{"formula": "amorphous In-Zn oxide (In:Zn = 1:3)", "case": "Zn atom (bonded to 4 O at 1.97 to 2.14 Å), defect-free, quenched sample 6", "xc": "LAK on r2SCAN geometries", "remark": "such values missed their lab check; a learned potential made the glass", "⁶⁷Zn quadrupole coupling constant (C_Q) [MHz]": 18.7}
{"formula": "a-InGaZnO₄ (cooling rate 3 K/ps)", "case": "Zn atom (neighbours O at 1.93, 2.02, 2.04 and 2.25 Å; H at 1.82 Å; nearest metal In at 2.80 Å; 1.82 Å from the defect) at an O vacancy with one H 2.2 Å away (charge -1; as H on metal; the missing O was bonded to 1 In, 1 Ga and 2 Zn; the metals nearest to the vacant site are Ga at 1.7 Å, Zn at 1.8 Å, Zn at 2.3 Å, In at 2.4 Å and Zn at 2.9 Å)", "xc": "LAK on r2SCAN geometries", "remark": "such values missed their lab check; a learned potential made the glass; metals trap two of the electrons, and in HSE06 such forms are almost never as stable as charge +1", "⁶⁷Zn quadrupole coupling constant (C_Q) [MHz]": -18.9, "asymmetry parameter of the nuclear quadrupole interaction": 0.20}
{"formula": "In-Ga-Zn oxide (amorphous, 1:3:6 metal atomic ratio)", "case": "Zn atom (bonded to 4 O; 2.91 Å from the defect) at an O vacancy holding one H (charge +1; as H on metal; the missing O was bonded to 1 Ga and 2 Zn; nearest metals Zn at 1.8 Å, Ga at 1.8 Å, Ga at 2.8 Å, Zn at 2.9 Å and Zn at 3.4 Å)", "xc": "HSE06 on r2SCAN geometries", "remark": "such values missed their lab check; a learned potential made the glass", "⁶⁷Zn quadrupole coupling constant (C_Q) [MHz]": -20.3}
{"formula": "In-Ga-Zn oxide (amorphous, 5:1:6 metal atomic ratio)", "case": "Zn atom (bonded to 4 O; 2.83 Å from the defect) at an O vacancy holding two H (charge 0; as one H on metal and a hydroxyl; the missing O was bonded to 2 In and 1 Ga; nearest metals Ga at 1.9 Å, In at 2.3 Å, In at 2.5 Å, Zn at 3.2 Å and Zn at 3.8 Å)", "xc": "LAK on r2SCAN geometries", "remark": "such values missed their lab check; a learned potential made the glass; it may ionize in a larger cell", "⁶⁷Zn quadrupole coupling constant (C_Q) [MHz]": 27.4}
{"formula": "amorphous In-Zn mixed oxide with a molar In-to-Zn ratio of 1:1", "case": "Zn atom (bonded to 4 O; to 5 O without the defect; 2.58 Å from the defect) at an O vacancy holding two H (charge +2; as one H on metal and a hydroxyl; the missing O was bonded to 2 In and 2 Zn; nearest metals Zn at 1.9 Å, In at 2.1 Å, Zn at 2.6 Å, In at 3.0 Å and In at 3.6 Å)", "xc": "HSE06 on r2SCAN geometries", "remark": "such values missed their lab check; a learned potential made the glass", "⁶⁷Zn quadrupole coupling constant (C_Q) [MHz]": 18.7}
{"formula": "amorphous In-Zn mixed oxide with a molar In-to-Zn ratio of 1:2", "case": "Zn atom (bonded to 4 O at 1.91 to 2.10 Å), undefected host, quenched structure no. 4", "xc": "LAK on r2SCAN geometries", "remark": "such values missed their lab check; a learned potential made the glass", "⁶⁷Zn quadrupole coupling constant (C_Q) [MHz]": 21.8}
{"formula": "amorphous Ga-Zn mixed oxide with a molar Ga-to-Zn ratio of 1:5", "case": "Zn atom (bonded to 4 O; to 5 O without the defect; 2.21 Å from the defect) at an O vacancy holding two H (charge 0; as two H on metals; the missing O was bonded to 1 Ga and 3 Zn; nearest metals Ga at 1.6 Å, Zn at 2.1 Å, Zn at 2.2 Å, Zn at 3.0 Å and Zn at 3.5 Å)", "xc": "LAK on r2SCAN geometries", "remark": "such values missed their lab check; a learned potential made the glass; includes a lasting rearrangement of the glass", "⁶⁷Zn quadrupole coupling constant (C_Q) [MHz]": -37.2}
{"formula": "In-Ga-Zn oxide (amorphous, 1:3:2 metal atomic ratio)", "case": "Zn atom (bonded to 3 O at 1.83 to 1.99 Å), undefected host, quenched structure no. 8", "xc": "LAK on r2SCAN geometries", "remark": "such values missed their lab check; a learned potential made the glass", "⁶⁷Zn quadrupole coupling constant (C_Q) [MHz]": 48.1}